r2SCAN meta-GGA run on β-Ga2O3 [C2/m, No. 12], F interstitial migration, singly positive (remark: The lowest form's or the saddle's largest moves, in the smaller cell and then in HSE06, add up to over 0.8 Å, so HSE06's value is less sure; At the highest saddle the closed shell isn't the lowest electronic state) finished: E_mig along [0 1 0] = 1.40 eV, upper bound on the migration barrier in the (2 0 -1) plane = 2.47 eV, upper limit of the migration energy for three-dimensional diffusion = 2.57 eV
HSE06 hybrid DFT run on normal spinel MgAl2O4, Be_Al center finished: free-to-bound emission linewidth at room temperature (electron capture in charge state 0) = 0.81 eV